First-principles data

compound & space group & case & method & remark & result \\
\hline
beta-SiC & - & $\mathrm{Cu_{Si}}$, 3C polytype, charge +1, spin 1, about C3v symmetry, nucleus: Cu with 4 C at 2.00 to 2.03 Å, part of the defect and with the most spin & r2SCAN on HSE06 geometries & - & ∫(ρ↑ − ρ↓) dV over the atom's Voronoi cell 0.433 electrons \\
interstitial H near the HfO$_2$/Si(001) interface & - & 0.7 Å into the amorphous HfO2 from interface 1, the upper (001) face of Si against HfO2, bonded to 1 O at charge +1, bonded to 1 Hf + 1 Si at charge -1, Fermi level at the VBM of Si, against H2 molecules & HSE06 & one site in one model; its rebonding leaves an atom further out short of a bond; not checked against measurements & formation energy (q = 0) 1.68 eV \\
amorphous Ga-Zn oxide (Ga:Zn = 1:2) & - & O atom (bonded to 1 Ga and 2 Zn; 2.83 Å from the defect) at interstitial H (charge -1; as H on metal; nearest metals Zn at 1.7 Å, Ga at 1.7 Å, Ga at 2.7 Å, Zn at 2.8 Å and Zn at 3.1 Å) & LAK on r2SCAN geometries & such values missed their lab check; a learned potential made the glass; usually not the lowest form at this charge & ¹⁷O quadrupolar coupling constant C_Q 3.78 MHz \\
a-InZnO (In:Zn = 1:5) & - & Zn atom (bonded to 4 O at 1.92 to 2.09 Å), defect-free quenched configuration #5 & HSE06 on r2SCAN geometries & such values missed their lab check; a learned potential made the glass & ⁶⁷Zn quadrupolar coupling constant C_Q 26.4 MHz \\
HfN & Fm$\bar{3}$m & migration of the Be interstitial & RPBE on r2SCAN geometries & not checked against measurements & 3D migration barrier 1.82 eV; solution energy at the highest saddle point, relative to bulk Be 6.43 eV; ΔE (true interstitial − most stable form, on a host atom's site) 0.53 eV; activation energy for migration as a true interstitial, with no stop on a host atom's site 1.29 eV \\
H_i point defect near the interface of a-La$_2$O$_3$ on a-HfO$_2$ & - & 5.2 Å deep in the amorphous HfO$_2$ measured from interface #1, number of bonds: 1 to O for charge +1 e, 3 to Hf for charge -1 e & HSE06 & one site in one model; a metastable level; the H stays a proton, with its electrons on the stack's own atoms; this method missed its lab check; includes rebonding & mass-weighted structural difference between the equilibrium geometries in charge states 0 and -1 10.8 amu^½ Å \\
wurtzite BeO & P6$_3$mc & $\mathrm{Ga_{Be}}$, defect charge -1, conc. 1E20 cm-3, w/o free-carrier scattering, directional avg. & r2SCAN + T-matrix and Boltzmann transport & this method missed its lab check on dopants that give free carriers; the defect's scattering is probably a little low & κ$_L$ reduction at 300 K 69 %; Δ(1/κ) at 300 K 6.4 m K/kW \\
theta-Al$_2$O$_3$ & - & $\mathrm{F_{O}}$–$\mathrm{N_{O}}$ complex, charge +1, spin 1/2, on the O site with 3 Al at a mean 1.83 Å and the O site with 3 Al at a mean 1.79 Å, about C1 symmetry, nucleus: Al with 3 O at 1.75 to 1.79 Å and 1 N at 1.83 Å, 1.83 Å from the atom with the most spin & HSE06 & the isotropic part lacks core polarization & isotropic ²⁷Al HFCC -32.9 MHz; axial part b of the aluminum-27 hyperfine interaction (A∥ = A$_{iso}$ + 2b) -0.81 MHz \\